{"formula": "monolayer ZrS2 on a polar monolayer of α-In2Se3-type Al2Se3", "case": "1×1 on 1×1 cells, the polar layer strained to fit, the polar layer's dipole towards ZrS2, which lies on its fourfold side", "xc": "r²SCAN+rVV10", "remark": "not checked against measurements; rough, as the gap is nearly or fully closed", "VBO (ZrS2 − polar layer) [eV]": -1.521, "valence band maximum of ZrS2 relative to the vacuum level below the polar layer [eV]": -8.188, "ΔE_C (ZrS2 − polar layer) [eV]": -1.920, "conduction band minimum of ZrS2 relative to the vacuum level below the polar layer [eV]": -6.666}